Within r²SCAN+rVV10, a C atom (bonded to H and 2 C) of intact adsorbed acetylacetone (enol) on bare Si(111), with adatoms and rest atoms (2×2) (coverage 0.65 per nm²) (remark: the real surface's full reconstruction is left out; at best metastable, as a reacted form is lower) is found to have a C–H bond length of 1.09 Å, a minimum bond distance r_min(C–C) of 1.34 Å, a largest bond length d(C–C) of 1.50 Å and a perpendicular height above the outermost heavy atom of the adsorbate-free substrate of 1.5 Å.
Within r²SCAN+rVV10, a C atom (in C3H9Si; bonded to 3 H and Si; one of 3 alike) of reacted SiMe3F (split into C3H9Si (on O) and F (on Hf)) on clean (-111)-oriented monoclinic HfO2 surface (areal coverage of 0.76 per square nanometer) (remark: other products may be lower) is found to have a C–H bond length of 1.09 Å, a C–Si bond length of 1.87 Å and a perpendicular height above the outermost heavy atom of the adsorbate-free substrate of 1.9 Å.